MgGa2Se4 (space group I-42m)
functional: r²SCAN+SOC
spin splitting ΔE_VB: 0.00 meV
α (VB spin splitting): 0.07 eV Å
spin splitting of the conduction band: 0.00 meV
k-linear conduction-band spin-splitting coefficient: 0.10 eV Å

TaCl2F2 (space group Immm, #71)
functional: r²SCAN+SOC
spin splitting ΔE_VB: 0.00 meV
α (VB spin splitting): 0.00 eV Å
spin splitting of the conduction band: 0.00 meV
k-linear conduction-band spin-splitting coefficient: 0.00 eV Å